Calculated properties

When the (11-20) surface of Hf4InC2As [P-6m2] (6.7 Å film) is calculated with HSE06, the computed bandgap is 0.00 eV.

We ran BLYP on a neutral zinc-on-hafnium antisite in ZnHfN$_{2}$ [I$\bar{4}$2d, tetragonal] (32-atom cell) and found that its computed largest E$_{g}$ near the Fermi energy is 2.478 eV and its computed energy gap between occupied and unoccupied states is 0.000 eV.

We ran HSE06 on an Ag$_{3}$Zn$_{3}$In(0001) slab [P6$_{3}$/m, hexagonal] (7.0 Å film) and found that its computed bandgap is 0.00 eV.

When a neutral Ba vacancy in Ba2CuWO6 [I4/mmm] (30-atom cell) is calculated with HSE06 (remark: doubtful), the computed largest E$_{g}$ near the Fermi energy is 1.068 eV.

When a Zr$_{3}$Fe$_{2}$Rh(110) slab [P4/mmm, tetragonal] (9.0 Å film) is calculated with r2SCAN+rVV10, the work function is 4.08 eV.

We ran rVV10 on antimony on the vanadium site in 1T-VSe$_{2}$ [P$\bar{3}$m1, trigonal] (1 in 9) and found that its density of states N(E) averaged over approximately E$_{F}$ ± 0.4 eV is 0.665 states/eV per atom, its spin polarization around the Fermi energy is 16.56 %, its total magnetic moment per cell is 1.748 μB and its largest atomic spin magnetic moment is 0.920 μB.

When Ge substituting for In in UNi4In [F-43m] (1 in 4) is calculated with LDA+SOC, the density of states N(E) averaged over approximately E$_{F}$ ± 0.4 eV is 1.396 states/eV per atom, the largest atomic spin magnetic moment is 0.196 μB and the largest magnitude of the atomic orbital moment μ$_{L}$ is 0.353 μB.

We ran LDA on a CsHO(100) slab [Pnma, orthorhombic] (6.6 Å film) and found that its computed lowest direct band-gap energy E$_{dir}$ is 2.643 eV.

We ran r²SCAN on the (010) surface of CrCo5 [Amm2] (7.4 Å film) (remark: doubtful: it includes the strain energy of another functional's geometry) and found that its surface energy per unit area is 2.51 J m-2.

We ran LDA on a neutral Zr vacancy (site 1 of 3) in Zr5N2 [P-1] (28-atom cell) and found that its density of states N(E) averaged over approximately E$_{F}$ ± 0.4 eV is 0.806 states/eV per atom.

When a Mg$_{2}$NbPd$_{3}$(101) slab [P4/mmm, tetragonal] (14.1 Å film) is calculated with OFR2, the density of states N(E) averaged over approximately E$_{F}$ ± 0.2 eV is 0.547 states/eV per atom.

When MoW$_{2}$Pt$_{6}$Cu$_{3}$ [Cmmm, orthorhombic] is calculated with EAM (force field), the VRH shear modulus G is 46.32 GPa, the VRH-averaged elastic modulus E is 128.6 GPa, the maximum zone-centre vibrational frequency of the computational cell is 202.0 1/cm, the energy relative to the composition-weighted average of WPt$_{2}$Cu and MoPt$_{2}$Cu in their P4/mmm forms is 0.104 meV/atom, the isotropic Poisson ratio (VRH) is 0.387 and the polycrystalline longitudinal sound velocity is 3.820 km s⁻¹.

We ran PBEsol on a MgInBi(110) slab [F$\bar{4}$3m, cubic] (5.0 Å film) and found that its surface energy per unit area is 0.53 J m-2.

When an Ir$_{3}$Zn(100) slab [I4/mmm, tetragonal] (7.6 Å film) is calculated with vdW-DF3-opt2, the computed bandgap is 0.00 eV.

We ran mBEEF on Pt$_{3}$NiCuAl$_{7}$ [Amm2, orthorhombic] and found that its density of states N(E) averaged over approximately E$_{F}$ ± 0.4 eV is 0.358 states/eV per atom.

When silver on the magnesium site (9-fold site) in Mg$_{2}$AuGa$_{2}$ [C2/m, monoclinic] (1 in 12) is calculated with r²SCAN, the a-axis length is 9.991 angstrom, the unit-cell parameter b is 3.536 angstrom, the c-axis length is 11.18 angstrom, the ⟨d$_{NN}$⟩ (dopant site, 9-fold coordination) is 2.959 angstrom and the lattice volume change on a per-atom basis is -0.710 %.

When Pt$_{4}$Ni$_{3}$Pd$_{3}$Cu$_{2}$ [I4/mmm, tetragonal] is calculated with HSE06, the computed bandgap is 0.00 eV.

When bismuth on the silicon site in Y$_{2}$Pd$_{5}$Si$_{2}$ [P4/mmm, tetragonal] (1 in 8) is calculated with HSE12s, the density of states N(E) averaged over approximately E$_{F}$ ± 0.4 eV is 0.265 states/eV per atom.

When a neutral P interstitial in CaGeP2O8 [C2/c] (48-atom cell) is calculated with SOGGA11, the computed largest E$_{g}$ near the Fermi energy is 1.596 eV and the computed energy gap between occupied and unoccupied states is 0.439 eV.

When germanium on the molybdenum site (6-fold site) in Mo$_{3}$B$_{2}$ [P4/mbm, tetragonal] (16.7% Ge) is calculated with r²SCAN, the density of states N(E) averaged over approximately E$_{F}$ ± 0.4 eV is 0.460 states/eV per atom.

We ran r²SCAN on a La$_{2}$AuZnSi$_{2}$(11$\bar{2}$0) slab [P$\bar{6}$m2, hexagonal] (10.6 Å film) and found that its density of states N(E) averaged over approximately E$_{F}$ ± 0.2 eV is 0.605 states/eV per atom.

We ran r2SCAN+SOC on a FrRuF$_{6}$(11$\bar{2}$0) slab [R$\bar{3}$m, rhombohedral] (4.1 Å film) and found that its valence band maximum below the vacuum level is 7.85 eV.

We ran PBEsol on a Ca$_{2}$MgCu$_{4}$(101) slab [I4/mcm, tetragonal] (12.0 Å film) and found that its work function is 3.44 eV.

When hafnium on the lutetium site in LuCuO$_{2}$ [R$\bar{3}$m, rhombohedral] (1 in 7) is calculated with r²SCAN (remark: doubtful), the substitution energy is 2.03 eV.